Computed values

Crystal & Symmetry & Theory & Electron mean free path λ at 300 K (r2SCAN) [nm] \\
\hline
B2 IrAl & Pm-3m & phonons alone in r2SCAN, at 300 K & 123.4 \\